ZnSe (R3m), neutral Se vacancy (site 2 of 4), 32-atom cell, Se-rich by PET-OMat-S (machine-learned potential) -> energy of formation 3.49 eV
Ti2NbB4 (Immm), neutral B vacancy (3-fold site), 35-atom cell, from the pure elements by N12 (remark: doubtful: it includes the strain energy of another functional's geometry) -> energy of formation 3.24 eV
Pd3Te8 (R-3), neutral Pd-on-Te antisite (4-fold site), 33-atom cell, Pd-rich by DFT (r2SCAN) -> energy of formation 0.25 eV
Rh3CoNi3Al7 (P1), neutral Ni vacancy (next to 8 Al, 2 Co and 4 Rh), 28-atom cell, from the pure elements by OFR2 (remark: doubtful: it includes the strain energy of another functional's geometry) -> energy of formation 0.91 eV
zinc diarsenide (ZnAs$_2$) (I4$_1$22), neutral V$_{Zn}$, 24-atom cell, As-rich by WC -> energy of formation 1.77 eV
SnHfNb$_2$S$_8$ (P2/m), neutral V$_{Nb}$ (site 1 of 2), 24-atom cell, from the pure elements by r2SCAN+D3(BJ) (remark: doubtful: the cell, or its vacuum, may be too small for this result) -> energy of formation 4.85 eV
TaCo$_2$Al$_5$ (I4/mmm), neutral V$_{Co}$, 40-atom cell, from the pure elements by hybrid DFT (HSE06) (remark: doubtful: it includes the strain energy of another functional's geometry) -> energy of formation 1.20 eV
CaLa$_3$Se$_4$ (Cmmm), neutral Se$_{i}$, 32-atom cell, from the pure elements by DFT (r2SCAN) -> energy of formation 0.59 eV
Sc$_2$IrAl (Fm$\bar{3}$m), neutral V$_{Ir}$, 32-atom cell, from the pure elements by hybrid DFT (HSE06) (remark: doubtful: it includes the strain energy of another functional's geometry) -> energy of formation 3.34 eV
ZrCrB (P4/nmm), neutral V$_{Zr}$, 24-atom cell, from the pure elements by PET-OMat-S (machine-learned potential) -> energy of formation 3.96 eV
MgPd$_5$Bi (P4/mmm), neutral V$_{Mg}$, 28-atom cell, from the pure elements by PET-OMAD-S (machine-learned potential) -> energy of formation 3.51 eV
Fe$_5$CoGe$_6$ (P2/m), neutral Fe$_{Ge}$ (next to 6 Fe), 24-atom cell, from the pure elements by DFT (r2SCAN) -> energy of formation 0.38 eV
TiPt2Ga (Pmmn), neutral Ga vacancy, 32-atom cell, from the pure elements by optPBE-vdW (remark: doubtful: it includes the strain energy of another functional's geometry) -> energy of formation 0.76 eV
CaCoF$_5$ (C2/c), neutral Co$_{i}$, 28-atom cell, from the pure elements by SOGGA (remark: not the ground state; doubtful: it includes the strain energy of another functional's geometry) -> energy of formation -0.54 eV
Sr$_8$In$_2$P (P$\bar{1}$), neutral V$_{Sr}$ (7-fold site), 33-atom cell, from the pure elements by hybrid DFT (HSE06) (remark: doubtful: it includes the strain energy of another functional's geometry) -> energy of formation 1.61 eV
MgPb3Se2Te2 (R3m), neutral Pb-on-Te antisite (next to 6 Pb), 32-atom cell, from the pure elements by DFT (LDA) (remark: doubtful: it includes the strain energy of another functional's geometry) -> energy of formation 2.37 eV
GaAl5Sb6 (R3), neutral Sb-on-Ga antisite, 48-atom cell, from the pure elements by SCAN+rVV10 (remark: doubtful: it includes the strain energy of another functional's geometry) -> energy of formation 1.60 eV
CdZn$_3$S$_3$Te (R3m), neutral Zn$_{i}$, 32-atom cell, from the pure elements by DFT (LDA) (remark: doubtful: it includes the strain energy of another functional's geometry) -> energy of formation 1.46 eV
Cu$_2$MoTe$_4$ (I$\bar{4}$), neutral Mo$_{Cu}$, 35-atom cell, from the pure elements by DFT (r2SCAN) (remark: doubtful: it includes the strain energy of another functional's geometry) -> energy of formation 1.14 eV
Pt$_3$Ag$_2$ (P1), neutral V$_{Ag}$ (site 2 of 4), 30-atom cell, Pt-rich by r2SCAN+SOC (remark: doubtful: it includes the strain energy of another functional's geometry) -> energy of formation 1.11 eV
Ti$_3$VMn$_4$ (P4/mmm), neutral Mn$_{V}$, 32-atom cell, from the pure elements by hybrid DFT (HSE06) (remark: doubtful: it includes the strain energy of another functional's geometry) -> energy of formation 2.40 eV
CoPt$_4$Ni$_3$ (C2/m), neutral V$_{Ni}$ (next to 2 Co, 4 Ni and 6 Pt), 24-atom cell, from the pure elements by DFT (r2SCAN) -> energy of formation 1.11 eV
Pb$_3$Sn$_2$HgTe$_6$ (Pm), neutral V$_{Sn}$ (site 1 of 2), 24-atom cell, from the pure elements by MS-PBEl (remark: doubtful: it includes the strain energy of another functional's geometry) -> energy of formation 0.88 eV
InGa$_3$As$_3$Sb (Pm), neutral Sb$_{As}$ (next to 3 Ga and 1 In), 32-atom cell, from the pure elements by SCAN (remark: doubtful: it includes the strain energy of another functional's geometry) -> energy of formation 0.34 eV
barium orthothiosilicate (Ba$_2$SiS$_4$) (P2$_1$/m), neutral V$_{S}$ (site 1 of 3), 28-atom cell, from the pure elements by hybrid DFT (HSE06) (remark: doubtful: it includes the strain energy of another functional's geometry) -> energy of formation 3.10 eV
Zr$_4$ZnO$_2$ (P2$_1$/m), neutral Zr$_{Zn}$, 28-atom cell, from the pure elements by DFT (PBEsol) -> energy of formation 2.22 eV
Hf$_2$TaNbO$_8$ (Cmm2), neutral V$_{Hf}$ (site 2 of 2), 24-atom cell, from the pure elements by DFT (LDA) (remark: doubtful: it includes the strain energy of another functional's geometry) -> energy of formation 3.42 eV
Zr$_5$CN$_4$ (Immm), neutral V$_{Zr}$ (site 3 of 3), 30-atom cell, from the pure elements by DFT (PBEsol) -> energy of formation 4.96 eV
Rh$_2$AgZn$_3$ (Cmmm), neutral V$_{Ag}$, 24-atom cell, from the pure elements by hybrid DFT (HSE06) (remark: doubtful: it includes the strain energy of another functional's geometry) -> energy of formation 0.40 eV
KCr$_3$S$_5$ (C2/m), neutral V$_{S}$ (site 4 of 5), 36-atom cell, from the pure elements by MACE-MPA-0 (machine-learned potential) (remark: not the ground state) -> energy of formation 2.24 eV
La$_2$ScRh$_4$P$_3$ (P$\bar{4}$m2), neutral La$_{i}$, 30-atom cell, from the pure elements by r2SCAN+D3(BJ) -> energy of formation 4.77 eV
Au$_5$Cu (P$\bar{6}$2m), neutral V$_{Cu}$, 36-atom cell, Cu-rich by MACE-MPA-0 (machine-learned potential) -> energy of formation 0.49 eV